Computed values

## AlN, nearest-neighbor Zr$_\text{Al}$–Ga$_\text{Al}$ pair
PBE0 results
(+/0) level relative to the valence band maximum: 5.00 eV
(0/−) level relative to the valence band maximum: 5.67 eV

## tetragonal ordered ZnTe$_{0.5}$Se$_{0.5}$ in P$\bar{4}$m2, v$_\text{Se}$
DD-RSH-CAM results
(2+/0) level relative to the valence band maximum: 1.22 eV
(2+/0) level's depth below the conduction band minimum: 1.21 eV

## rhombohedral ordered In$_{1.5}$Ga$_{0.5}$O$_{3}$ in R$\bar{3}$, v$_\text{In}$
hybrid DFT (HSE06) results
(+/0) level relative to the valence band maximum: 1.28 eV
(+/0) level's depth below the conduction band minimum: 1.72 eV

## rhombohedral ZrBaO$_{3}$ in R$\bar{3}$c, Cl$_\text{O}$
r2SCAN with HSE06 band edges results
remark: further charges may be stable
(+/0) level relative to the valence band maximum: 4.70 eV
(+/0) level's depth below the conduction band minimum: 0.00 eV

## HfSiO4 in I41/amd, Si on Hf's site next to Si on Hf's site
hybrid DFT (HSE06) results
(3+/2+) level relative to the valence band maximum: 0.40 eV
(3+/2+) level's depth below the conduction band minimum: 6.84 eV
(2+/+) level relative to the valence band maximum: 0.86 eV
(2+/+) level's depth below the conduction band minimum: 6.38 eV
(+/0) level relative to the valence band maximum: 1.01 eV
(+/0) level's depth below the conduction band minimum: 6.23 eV

## triclinic TeSe in P1, F$_\text{Se}$, Wyck. 1a, frac. coords. 0.5 0.23 0.68
DD-RSH-CAM results
(+/0) level relative to the valence band maximum: 0.48 eV
(+/0) level's depth below the conduction band minimum: 0.41 eV
(0/−) level relative to the valence band maximum: 0.53 eV
(0/−) level's depth below the conduction band minimum: 0.35 eV

## monoclinic MgSrBaSi$_{2}$O$_{7}$ in P2$_{1}$, K$_\text{Ba}$
r2SCAN with HSE06 band edges results
remark: further charges may be stable
(0/−) level relative to the valence band maximum: 1.59 eV
(0/−) level's depth below the conduction band minimum: 4.71 eV

## α-SrSiO3 in C2/c, Cl on O's site, site 8f at 0.22 0.41 0.38
hybrid DFT (HSE06) results
(+/−) level relative to the valence band maximum: 4.57 eV
(+/−) level's depth below the conduction band minimum: 1.85 eV